{"compound": "gas-phase abstraction from NiCl2 by SiCl3 to form NiCl and SiCl4", "method": "PW6B95-D3(BJ)//ωB97X-D3(BJ)", "remark": "the same calculation in ωB97M-V missed its lab check on transition metals' reaction enthalpies", "enthalpy change of the reaction at 298 K [kJ/mol]": -98.7}
{"compound": "product complex of the gas-phase ligand exchange Ta(N(CH3)2)5 + Al(CH3)3 → Ta(N(CH3)2)4(CH3) + Al(N(CH3)2)(CH3)2", "system": "singlet", "method": "ωB97X-D3(BJ)", "molar entropy at 298 K and 1 bar referenced to the isolated reactants [J/(mol K)]": -248.9, "bond length d_N–Al of the additional bond between the two reacting species [angstrom]": 1.97, "N-Al Mayer bond order (extra bond between the reactants)": 0.60, "Hirshfeld charge of the first reactant fragment [e]": 0.24}
{"compound": "bare GaN(10-10)", "system": "C atom (in CHO2; bonded to H and 2 O) of reacted HCOOH (split into CHO2 (on Ga) and H (on N)), coverage 1.01 per nm²", "method": "r²SCAN on r²SCAN+rVV10 geometries", "remark": "other products may be lower", "Bader effective charge of carbon in the ground state [e]": 1.66}
{"compound": "a-In-Zn-O (cation ratio In:Zn = 1:5)", "system": "Zn atom (bonded to 5 O; 2.51 Å from the defect) at interstitial H (charge +1; as a hydroxyl; nearest metals Zn at 2.2 Å, Zn at 2.3 Å, Zn at 2.5 Å, Zn at 2.8 Å and Zn at 2.9 Å)", "method": "r2SCAN", "remark": "not checked against measurements; a learned potential made the glass; without the cell's charged background, about 0.2 eV higher per unit of positive charge; with the core hole its sign may differ", "initial-state contribution to the Zn 1s binding energy shift from the average over Zn atoms in the defect-free film [eV]": -0.33, "initial-state contribution to the Zn 1s binding energy shift, referenced to the same atom with no defect present [eV]": 0.00}
{"compound": "gaseous As(OMe)2", "system": "name: dimethoxoarsenic", "method": "G0W0@ωB97X-D3(BJ)//ωB97X-D3(BJ)", "remark": "not checked against measurements", "ionization energy of occupied level 7, counted from the highest, degenerate levels grouped [eV]": 12.2, "ionization energy of occupied level 8, counted from the highest, degenerate levels grouped [eV]": 13.3, "ionization energy of occupied level 9, counted from the highest, degenerate levels grouped [eV]": 13.7, "ionization energy of occupied level 10, counted from the highest, degenerate levels grouped [eV]": 15.3, "ionization energy of occupied level 11, counted from the highest, degenerate levels grouped [eV]": 15.6, "ionization energy of occupied level 12, counted from the highest, degenerate levels grouped [eV]": 16.2}
{"compound": "bare RuAl(110) surface", "system": "ordered monolayer of the alkyne C10H18 (R-C≡CH → RCC* + ½ H2, R = octyl), 3.99 molecules per nm², 1 per cell", "method": "rev-vdW-DF2", "remark": "r2SCAN+rVV10's magnetism here may be an artefact", "number of gauche torsions along the tails, Ng [per cell]": 0, "mean number of adsorbate–substrate bonds [per molecule]": 6, "average distance from the adsorbate's C to the surface Al atoms it is bonded to [angstrom]": 2.04, "average distance from the adsorbate's C to the surface Ru atoms it is bonded to [angstrom]": 2.18}
{"compound": "gaseous BMe2(OH2)", "system": "name: aquadimethylboron", "method": "binary-encounter-Bethe (BEB) theory on G0W0 levels//ωB97X-D3(BJ)", "remark": "not checked against measurements", "total electron impact ionisation cross-section at 50 eV [Å²]": 11.6, "total electron impact ionisation cross-section at 70 eV [Å²]": 12.1, "total electron impact ionisation cross-section at 100 eV [Å²]": 11.6, "total electron impact ionisation cross-section at 200 eV [Å²]": 9.06, "total electron impact ionisation cross-section at 500 eV [Å²]": 5.27, "total electron impact ionisation cross-section at 1000 eV [Å²]": 3.18}
{"compound": "amorphous SiO2 with a surface concentration of 1.4 free –OH sites/nm²", "system": "etch step (*O)SiF3 + HF(g) + H2O(g) → *OH + H2O(g) + SiF4(g) (HF breaking the last Si-O back bond, with H2O as the proton's relay; once the site has reacted with 2 HF), at the Si that starts bonded to F at 1.56, F at 1.57, F at 1.58 and O at 1.59 Å, whose 1.59 Å bond breaks, 1.45 nm² cell", "method": "transition-state theory on RPBE//r²SCAN+rVV10", "remark": "r2SCAN+rVV10 missed its lab check on barriers; one patch of a glass that a learned potential made; one site of one small amorphous model; the surface is metastable, as it has a lower form", "log₁₀ of the surface reaction rate constant k (s⁻¹) from the adsorbed state at 25 °C": 2.0, "log₁₀ of the surface reaction rate constant k (s⁻¹) from the adsorbed state at 250 °C": 5.9}
{"compound": "TiB2", "space_group": "P6/mmm", "system": "Pt on Ti's site", "method": "optB86b-vdW on r²SCAN geometries", "remark": "not checked against measurements; may not be converged with the cell's size", "dissolution energy of Pt with elemental bulk Pt and Ti as reference states [eV]": 5.88}
{"compound": "diamond (C)", "system": "magnesium–silicon defect pair (Mg(C)–Si(C)), charge -1, spin 1/2, about Cs symmetry, nucleus: C with 4 C at 1.49 to 1.58 Å, 2.2 Å from the atom with the most spin, mean of 2 alike", "method": "HSE06", "A_iso(¹³C) [MHz]": 38.1, "dipolar part of the ¹³C hyperfine interaction, (A∥ − A_iso)/2 [MHz]": 1.59, "Voronoi atomic spin population ρ [electrons]": 0.019, "s contribution to the site's PAW-sphere spin magnetisation [electrons]": 0.005, "local p-channel spin population (PAW-sphere projection) [electrons]": 0.005}
{"compound": "near-interfacial H_i defect in the Al2O3-on-4H-SiC(0001) structure", "system": "5.1 Å into the 4H-SiC from interface 2, the C face, (000-1), of 4H-SiC against Al2O3, bonded to 1 C + 1 Si at charge +1, bonded to 3 Si at charge -1, Fermi level at the VBM of 4H-SiC, against H2 molecules", "method": "HSE06", "remark": "one site in one model; not checked against measurements", "formation energy (q = +1) [eV]": 0.59, "formation energy (q = 0) [eV]": 2.89, "formation energy (q = -1) [eV]": 4.13}
{"compound": "bare Ta(110) slab", "system": "surface Ta atom (bonded to 10 Ta, and to 2 C and O of the adsorbate; level with the adsorbate-free surface's top heavy atom) beside reacted W(CO)6 (split into C5O5W (on Ta) and CO (on Ta)), coverage 0.81 per nm²", "method": "r²SCAN on r²SCAN+rVV10 geometries", "remark": "other products may be lower", "Bader effective charge of tantalum in the ground state [e]": 0.77, "Ta Bader charge (core-hole state, incl. hole charge) [e]": 0.07}